| formula | symmetry | method | remark | result |
|---|---|---|---|---|
| AlFe<sub>8</sub>Ge<sub>2</sub>Si<sub>8</sub> | P4/mmm, #123 | DFT (r2SCAN) | - | atomic volume 11.8 Å³ per atom |
| VMg<sub>2</sub>Se<sub>4</sub>F | C2/m, #12 | r²SCAN+rVV10 | the magnetic order is undecided | largest atomic magnetic moment 1.93 μB; magnetization 0.00 T; absolute spin polarisation at the Fermi level 0.00 %; energy advantage of parallel spin alignment over the best alternative arrangement -3 meV per magnetic atom |
| La3ScAs4 | R-3m | r²SCAN+rVV10 | - | calculated density 5.85 g cm⁻³; energy above the convex hull of competing phases 44 meV per atom; cohesion energy 5.38 eV atom⁻¹; Fermi-level density of states 0.06 per eV per atom |
| Zn<sub>3</sub>BN<sub>3</sub> | R32, #155 | DFT (r2SCAN) | the magnetic order is undecided | largest atomic magnetic moment 0.06 μB; magnetization 0.04 T; absolute spin polarisation at the Fermi level 73 % |